HSE predicts that Bi2YInO6 in Pc (-1.2% biaxial strain in the (001) plane) has a calculated E$_g$ of 4.15 eV.
r2SCAN+rVV10 predicts that MnP-type MoAs in Pnma (+1.5% uniaxial strain along [010]) has a density of electronic states g(E) within roughly 0.2 eV on either side of the Fermi level of 0.523 states/eV per atom, a strain energy per atom of 2.192 meV/atom and a uniaxial stress (+ tensile, − compressive) of 2.691 GPa.
r²SCAN predicts that Ag3TeO3F3 in R3 has an average electron effective mass of 0.27 mₑ.
HSE predicts that TlNO$_2$ in P3$_1$21 ((0001)-plane biaxial strain: -1.2%) has a calculated E$_g$ of 3.12 eV.